First-principles data

According to r2SCAN meta-GGA, Ag2AsBPd6 [R-3, no. 148] has a reflectance at 450 nm of 53 %, a reflectance at 550 nm of 54 %, a reflectance at 633 nm of 54 % and a reflectance at 650 nm of 55 %.
According to r2SCAN meta-GGA, LaFe2Ga2C [P4/mmm] has a reflectance at 450 nm of 51 %, a reflectance at 550 nm of 49 %, a reflectance at 633 nm of 52 % and a reflectance at 650 nm of 52 %.
According to r2SCAN meta-GGA, Ba3Sn5 [Cmcm] has a reflectance at 450 nm of 50 %, a reflectance at 550 nm of 49 %, a reflectance at 633 nm of 48 % and a reflectance at 650 nm of 47 %.
According to r2SCAN meta-GGA, BiPd4Sb [C2/m, no. 12] has a reflectance at 450 nm of 53 %, a reflectance at 550 nm of 51 %, a reflectance at 633 nm of 56 % and a reflectance at 650 nm of 57 %.
At the r2SCAN meta-GGA level, B6Ni20Ti3 [Fm-3m, no. 225] shows a reflectance at 450 nm of 57 %, a reflectance at 550 nm of 57 %, a reflectance at 633 nm of 63 % and a reflectance at 650 nm of 63 %.
At the r2SCAN meta-GGA level, Ge3MoPt2 [Pmc21, no. 26] shows a reflectance at 450 nm of 47 %, a reflectance at 550 nm of 47 %, a reflectance at 633 nm of 49 % and a reflectance at 650 nm of 49 %.
According to r2SCAN meta-GGA, GeTi3 [Pm-3m, no. 221] has a reflectance at 450 nm of 53 %, a reflectance at 550 nm of 51 %, a reflectance at 633 nm of 49 % and a reflectance at 650 nm of 48 %.
According to r2SCAN meta-GGA, GeNi8Si2 [Immm, no. 71] has a reflectance at 450 nm of 48 %, a reflectance at 550 nm of 61 %, a reflectance at 633 nm of 65 % and a reflectance at 650 nm of 66 %.
According to r2SCAN meta-GGA, Ni9AlAs2 [P4/mmm] has a reflectance at 450 nm of 56 %, a reflectance at 550 nm of 68 %, a reflectance at 633 nm of 71 % and a reflectance at 650 nm of 72 %.
At the r2SCAN meta-GGA level, Mg8Ni4Y [I4/mmm, no. 139] shows a reflectance at 450 nm of 64 %, a reflectance at 550 nm of 57 %, a reflectance at 633 nm of 55 % and a reflectance at 650 nm of 57 %.
According to r2SCAN meta-GGA, Mn3Ir [Pmmn] has a reflectance at 450 nm of 52 %, a reflectance at 550 nm of 52 %, a reflectance at 633 nm of 53 % and a reflectance at 650 nm of 54 %.
At the r2SCAN meta-GGA level, La3RhCu2In3 [P-62m] shows a reflectance at 450 nm of 54 %, a reflectance at 550 nm of 53 %, a reflectance at 633 nm of 55 % and a reflectance at 650 nm of 54 %.